First-principles data

Within r2SCANh, Al2LiNaS4 (#7) is found to have a formation enthalpy of -1.5 eV per atom.